Computed values

Compound	Space group	System	Theory	Remark	Result
ordered Hf0.5Zr0.5O2	Pc	Sc–C complex (Sc_Hf–C_O), polar orthorhombic phase, Hf and Zr in alternate (001) planes, charge +2, spin 1/2, on the O site with 1 Hf and 2 Zr at a mean 2.11 Å, about C1 symmetry, nucleus: Zr with 6 O at 2.02 to 2.35 Å and 1 C at 2.22 Å, 2.22 Å from the atom with the most spin	HSE06	the isotropic part is numerically unsure by about 3 MHz; the isotropic part lacks core polarization	isotropic hyperfine parameter a for zirconium-91 -0.50 MHz
FE KNbO3 (tetragonal, P4mm, (001) orientation) between the Rh-terminated faces of two RhAl(001) electrodes shorted together	-	16 cation planes thick, ending in NbO2 below and KO above, CsCl-type RhAl strained to fit the film, abrupt single-domain model, polarized toward the top interface, reached by spontaneous reversal from the opposite polarity	LDA on r2SCAN+rVV10 geometries	the same calculation in HSE06 missed its lab check; the electrode is strained by up to 5.6%; sensitive to the k-mesh; carriers spilled into the film in r2SCAN+rVV10, so barriers and fields reflect a pinned band edge, not the interface	n-type Schottky barrier with polarisation pointing away from the interface -0.09 eV; electron barrier height for polarization directed toward the interface -0.23 eV; hole barrier Φh at the interface with negative bound polarization charge 1.61 eV; hole Schottky barrier height with polarization pointing toward the interface 1.75 eV